Computed values

BLYP predicts that a Sn-on-In substitution (9-fold site) in trigonal In₃AuCo in P3m1, No. 156 (1 of 18 replaced) (remark: doubtful: it includes the strain energy of another functional's geometry) has a ΔE_sub of 0.34 eV.
PBEsol+D3(BJ) gives a Zn-on-Ga substitution in monoclinic BaSbGaS₄ in P2₁/m, No. 11 (1 of 4 replaced) (remark: doubtful: it includes the strain energy of another functional's geometry) a ΔE_sub of 1.37 eV.
r²SCAN predicts that a Sr-on-Nb substitution in trigonal Nb₂C in P-3m1, No. 164 (1 of 18 replaced) has a ΔE_sub of 4.62 eV.
GGA-PBEsol predicts that a W-on-Al substitution (site 3 of 3) in hexagonal Al₅Mo in P6₃22, No. 182 (1 of 30 replaced) has a ΔE_sub of 1.28 eV.
r2SCAN+rVV10 predicts that a Te-on-Se substitution (site 2 of 3) in hexagonal GaMnLa₃Se₇ in P6₃, No. 173 (1 of 28 replaced) (remark: not the ground state; doubtful: it includes the strain energy of another functional's geometry) has a ΔE_sub of 0.86 eV.
HSE gives Hg substituting for Al in NbPd2Al in P4/mmm (1 in 8) a ΔE_sub of 2.17 eV.
SevenNet-0+D3(BJ) (machine-learned potential) gives a Sb-on-In substitution in thortveitite-type In₂Si₂O₇ (1 of 10 replaced) a ΔE_sub of 1.27 eV.
r²SCAN gives a Bi-on-Si substitution in cubic BaSi₂ (1 of 32 replaced) a ΔE_sub of 0.49 eV.
r²SCAN predicts that Sn substituting for P in Cu3PSe4 in I-42m (1 in 5) has a ΔE_sub of -1.02 eV.
r²SCAN gives a Se-on-O substitution in kusachiite (CuBi₂O₄) (1 of 16 replaced) (remark: not the ground state) a ΔE_sub of 2.99 eV.
r²SCAN gives Co substituting for Ru in TaRuNi4 in F-43m (1 in 4) a ΔE_sub of 0.03 eV.
optB88-vdW predicts that a Sb-on-Ge substitution (6-fold site) in monoclinic Mg₄Ca₃Ge₄ in C2/m, No. 12 (1 of 12 replaced) (remark: doubtful: it includes the strain energy of another functional's geometry) has a ΔE_sub of 0.03 eV.